N1 V1 [P6̄m2], rhodium impurity atoms dissolved, rich limits from the elemental reference phases or the onset of spontaneous vacancy formation, neglecting secondary compound phases by PBEsol on r²SCAN geometries (remark: the same calculation in r2SCAN missed its lab check; may not be converged with the cell's size; this route is in doubt) -> activation energy for N-vacancy-mediated diffusion at equilibrium under V-rich conditions, referenced to the most stable site 5.83 eV, activation energy for N-vacancy-mediated diffusion at equilibrium under N-rich conditions, referenced to the most stable site 14.11 eV